PBE0-D3(BJ) on r²SCAN+rVV10 geometries gives the reaction B-O + CH3OH → B-OCH3 + H-O of one molecule with one B-O bond in BPSG with an atomic ratio B:P:Si = 3:2:14 (modeled as Si28B6P4O75) (3-bond average, typical sites) (remark: barely checked against measurements; the glass is a bond-switching model; probably about 0.2 eV too low, to judge by coupled cluster on molecules; at some sites the attacked bond doesn't fully break; at some sites it includes the molecule's move from another atom, where it may react more easily) a ΔE‡ relative to the molecule's lowest minimum beside the bond of 1.67 eV.